Simulation summary

optB88-vdW//rev-vdW-DF2 run on reaction MoCp(CO)2(NO)* → Mo(cyclo[CCHCHCHCH])(CO)2(NO)* + H* on Mo(321) precovered with 1.8 (Cp) per nm², 1.67 nm² surface supercell (remark: the same calculation in rev-vdW-DF2 missed its lab check on clean surfaces' barriers) finished: energy of the transition state relative to the gas-phase reactant = -4.35 eV, energy of the transition state less that on the clean surface, both relative to the gas = 0.39 eV
binary-encounter-Bethe (BEB) theory on G0W0 levels//ωB97X-D3(BJ) run on gaseous SeEtF, name: ethylfluoroselenium (remark: not checked against measurements) finished: electron-impact ionization rate coefficient (Maxwellian electrons, kT = 2 eV) = 3.3e-16 m³/s, electron-impact ionization rate coefficient (Maxwellian electrons, kT = 3 eV) = 2.4e-15 m³/s, electron-impact ionization rate coefficient (Maxwellian electrons, kT = 5 eV) = 1.5e-14 m³/s, electron-impact ionization rate coefficient (Maxwellian electrons, kT = 10 eV) = 7.5e-14 m³/s
r2SCAN+rVV10 run on clean GaAs(110) surface, F atom (bonded to C; F-C 1.40 Å; one of 2 alike) of intact adsorbed hexafluorobutadiene, surface concentration Γ = 0.74 nm⁻² finished: height above the adsorbate-free surface's top heavy atom = 1.4 Å
transition-state theory with Eckart tunneling on PW6B95-D3(BJ)//ωB97X-D3(BJ) (ωB97X-V for some structures) run on gas-phase reaction MoO2Br2 + Si(NH2)4 → MoO2(NH2)Br + SiBr(NH2)3, second reactant: a molecular model of an amino group; surface modeled: silicon nitride (remark: not checked against measurements; the pair has a much lower bound form, so the molecule may stay on the site instead; another of the model's groups binds in the highest saddle, which may lie too low; a lower saddle may exist; overstated, as the saddle lies below the reactants) finished: log10 of the rate constant in cm³ molecule⁻¹ s⁻¹ (100 °C, high-pressure limit) = -15.4, log10 of the rate constant in cm³ molecule⁻¹ s⁻¹ (200 °C, high-pressure limit) = -15.7, log10 of the rate constant in cm³ molecule⁻¹ s⁻¹ (300 °C, high-pressure limit) = -15.8, log10 of the rate constant in cm³ molecule⁻¹ s⁻¹ (400 °C, high-pressure limit) = -15.9
r2SCAN with HSE06 band edges run on InAl3As4 in P-43m, Sr on In's site, an ordered alloy (remark: a further charge may be stable; this method missed its lab check) finished: highest stable charge = 0.00 e, lowest stable charge = -1 e
HSE06-D3(BJ)//r2SCAN+rVV10 run on β-Si3N4(0001) surface with 6.0 F atoms and 6.0 NH groups per nm², etch step (*N)SiF3 + H(g) → *NH + SiF3(g) (H• breaking the last Si-N back bond, from the N side; once the site has reacted with 2 HF), 1.50 nm² supercell (remark: not checked against measurements) finished: reaction energy (from the separated reactants to the separated products) = 0.24 eV
HSE06 ΔSCF on r2SCAN+rVV10 geometries run on bare monoclinic-phase HfO2 (-111) substrate, C atom (in C12H10Co2O6; bonded to O, C and 2 Co) of reacted dicobalt hexacarbonyl tert-butylacetylene (rearranged), surface concentration Γ = 0.76 nm⁻² (remark: not checked against measurements; other products may be lower; less sure, as electrons probably drifted into a level that the hole pulls down) finished: core-level C 1s binding-energy shift (relative to C bonded to O and Co in gaseous CCTBA, a mean over 6 such atoms) = -1.64 eV
BEEF-vdW on rescaled rev-vdW-DF2 geometries run on Ti-doped Ru(10-11) (one substitutional dopant, site 0.3 Å below the surface) (remark: the same calculation in rev-vdW-DF2 missed its lab check on pure metals) finished: substitution energy (Ti taken from solid Ti, Ru returned to solid Ru) = -1.21 eV, segregation energy (from the like site 4.4 Å deep, negative if this site is favored) = -0.12 eV
PBEsol on HSE06 geometries run on wurtzite AlN in #186, H–Ge complex (H_i–Ge_Al), charge -1, spin 1/2, about Cs symmetry, nucleus: Al with 4 N at 1.87 to 1.90 Å, 6.23 Å from the atom with the most spin, mean of 2 alike (remark: this charge is never the stable one) finished: quadrupole coupling eQVzz/h of ²⁷Al = 2.21 MHz, net spin on the atom (in its Voronoi cell) = 0.002 electrons
optB88-vdW//rev-vdW-DF2 run on the reaction SiH3Cl* → SiH2Cl* + H* on Si-terminated TaSi2(10-12) precovered with 7.9 Br per nm², 1.53 nm² cell (remark: not checked against measurements; the surface itself rearranges; an adsorbed state may be short-lived; the layer rearranges into a higher form than its reference, and a lower one may exist; the layer has a lower arrangement that the search missed; may include a further rebuilding of the surface) finished: reaction energy (each species adsorbed separately) = 0.26 eV
r2SCAN+rVV10 on r2SCAN geometries run on TaN in P-6m2, cleavage through a sheet of Cu on Ta sites in the (10-10) plane, WC-type structure, 2.95 Cu per nm² or 1 per 4 primitive cells of the plane, neutral cell, cut between atomic planes 1.70 Å apart, with N outermost on one side and Ta on the other (remark: not checked against measurements; r2SCAN probably overstates the clean faces' magnetism; the clean faces are a reconstruction, which may need heat to form) finished: change in the relaxed work of separation per Cu atom (its segregation energy from the crystal to the new surface, negative if it embrittles) = -0.63 eV, relative change in the relaxed work of separation (from the pure crystal's) = -6.0 %, relaxed work of separation (both faces together) = 4.64 J/m²
r2SCAN-D4/SMD//B3LYP-D4 run on aqueous cleavage of the Sn-O bond of Sn(OH)3-OGa(OH)2(H2O) (a cluster model of an oxide of In, Ga, Zn or Sn, such as IGZO or ITO) by water, hydrolysis in pure water, 3 additional explicit water molecules (remark: this method missed its lab check; includes the metal's uptake of water; the metal may hold too few waters; forms with a further bridge, which can be much lower, were left out) finished: Gibbs energy of the reactant complex relative to the separated reactants (25 °C) = -84.4 kJ/mol, Gibbs energy of the product complex relative to the separated reactants (25 °C) = -68.8 kJ/mol
PBEsol on r2SCAN geometries run on Ta2C in #164, dissolved Ge, chemical potentials bounded by the elemental phases or spontaneous vacancy formation, competing compounds not considered (remark: the same calculation in r2SCAN missed its lab check) finished: equilibrium activation energy of diffusion by Ta vacancies, from its most stable site (Ta-rich) = 8.89 eV, equilibrium activation energy of diffusion by Ta vacancies, from its most stable site (C-rich) = 7.57 eV
r2SCAN+rVV10 run on a-SiO2 surface at a coverage of 4.1 OH/nm², loss peak (mostly the O-H stretch of OH bonded to Si) in the infrared difference spectrum (after less before, reacting groups only, field normal to the surface, 20 cm-1 line width) of the step (O)2Hf(NEtMe)2* + H2O → (O)2Hf(NEtMe)(OH)* + HNEtMe (earlier: Hf(NEtMe)4 binds at O-H and loses NEtMe as HNEtMe, then the grafted group loses NEtMe as HNEtMe to another O-H), 1.5 nm² supercell (remark: such values missed their lab check in r2SCAN+rVV10; one small patch, and a learned potential made the glass; the product may have lower forms) finished: harmonic wavenumber = 3828 cm-1
LAK ΔSCF on r2SCAN geometries run on amorphous HfO2 between TaN(001) electrodes with 4.8 more O per nm², Hf atom (bonded to 6 O at 1.97 to 2.37 Å and 1 N at 2.19 Å; 2.2 Å from the defect's centre; 2.7 Å into the amorphous HfO2 from the electrode's outer plane) at an O vacancy (2.0 Å into the amorphous HfO2 from the electrode's outer plane) in a stack (remark: atoms' shifts narrowly missed their lab check; one small model of the interface; the stack has a lower, rebuilt form; includes a wider rearrangement of the stack; atoms move off their sites; without the defect, a final state screened by an electron from the metal, up to 1 eV under the poorly screened one; a final state screened by an electron from the metal, up to 1 eV under the poorly screened one; the frozen core made Hf's shifts 21% too large in test molecules) finished: core-level Hf 4f binding-energy shift (relative to the same atom without the defect) = -0.39 eV
ωB97M-V/SMD//B3LYP-D4 run on reaction of HF with H3O⁺ in water that breaks the Si-O bond of Si(OH)3-OSi(CH3)3 (cluster model of a silylated oxide or low-k film), 1 M pre-complexed etchant, +3 explicit H2O, associative route (remark: this method missed its lab check) finished: Gibbs energy of the reactant complex relative to the separated reactants (25 °C) = 19.4 kJ/mol, Gibbs energy of the first transition state relative to the separated reactants (Si-F forms and 3 H transfers, 25 °C) = 65.0 kJ/mol, Gibbs energy of the first intermediate relative to the separated reactants (adduct, 25 °C) = 24.0 kJ/mol, Gibbs energy of the second transition state relative to the separated reactants (H transfer, 25 °C) = 40.0 kJ/mol, Gibbs energy of the second intermediate relative to the separated reactants (adduct, 25 °C) = 30.1 kJ/mol, Gibbs energy of the third transition state relative to the separated reactants (H transfer, 25 °C) = 34.1 kJ/mol